First-principles data

| Formula | Symmetry | Functional | Result |
|---|---|---|---|
| AlHfGe | Cmcm, No. 63 | r²SCAN | computed bandgap energy 0.00 eV |
| InCo$_4$Sc | P6$_3$mc, No. 186 | r²SCAN | total magnetic moment per atom 1.08 μB/atom |
| LaIrO3 | Pnma | r²SCAN | electron density-of-states effective mass 5.2 m₀; conduction-band effective DOS at 300 K 3e+20 cm⁻³; energy distance from the lowest conduction band to the next 0.00 eV; m$_h$* 1.5 m₀; m$_h$* (DOS) 1.5 m₀; valence-band effective DOS at 300 K 4.6e+19 cm⁻³ |
| Co3Ni | Cmmm | r²SCAN | total magnetic moment per atom 1.56 μB/atom |
| Cs3Ce3PaSe8 | R-3m | r2SCAN+rVV10 | electron effective mass 36.00 m₀ |
| Rh$_4$SrAs$_2$ | P4$_2$/mnm, No. 136 | r²SCAN | average QTAIM atomic volume of Sr 16.5 Å³; average QTAIM atomic volume of Rh 16.8 Å³; average QTAIM atomic volume of As 16.9 Å³ |
| ordered Ta$_{0.375}$Nb$_{0.625}$ | P4/mmm, No. 123 | r²SCAN | ρλ figure of merit along the worst transport axis 5.25 ×10⁻¹⁶ Ω m² |
| Bi$_3$Ba$_6$O | Cmc2$_1$, No. 36 | r2SCAN+rVV10 | nearest-neighbour bond length d(Ba–O) 2.50 Å; nearest-neighbour bond length d(Ba–Bi) 3.47 Å |
| FrTl3Cl8 | P-3m1 | r2SCAN+rVV10 | occupation n_6s per Tl atom 1.3; occupied Tl 6s band center relative to the valence band maximum -4.06 eV; occupation n_6p per Tl atom 1.1; occupation n_3p per Cl atom 5.4; occupied Cl 3p band center relative to the valence band maximum -1.11 eV |
| Ho$_2$Na$_3$SbSe$_6$ | C2/m, No. 12 | r2SCAN+rVV10 | effective electron mass at 10° to the ab-plane normal 0.68 m₀; m$_e$* (10° from [100]) 0.94 m₀; m$_e$* along b 1.0 m₀ |
| Au2AgSb | Pmmm | r²SCAN | mean atomic volume 20.6 A^3/atom |
| Pb$_2$GeI$_6$ | R$\bar{3}$m, No. 166 | r2SCAN+rVV10 | nearest-neighbour bond length d(Ge–I) 3.05 Å; nearest-neighbour bond length d(Pb–I) 3.22 Å |
| TiCdTeO$_6$ | P$\bar{3}$1c, No. 163 | r2SCAN shifted to the HSE06 gap | RI at 589 nm (polarization ⊥ c) 2.14; c-axis refractive index at 589 nm 2.00 |
| C$_{22}$H$_{16}$Cl$_4$CuS$_{18}$ | P$\bar{1}$, No. 2 | r2SCAN+rVV10 | average QTAIM atomic volume of Cu 13.1 Å³; average QTAIM atomic volume of C 10.4 Å³; average QTAIM atomic volume of H 5.7 Å³; average QTAIM atomic volume of S 24.0 Å³; average QTAIM atomic volume of Cl 30.4 Å³ |
| Ti5Co | Cmcm | r²SCAN | hyperbolic window width 0.00 eV; average interband contribution to Im(ε) in the 800–2500 nm range 49 |
| ZnCo$_2$Hf | P4/mmm, No. 123 | r²SCAN | nearest-neighbour bond length d(Co–Zn) 2.57 Å; nearest-neighbour bond length d(Hf–Co) 2.68 Å |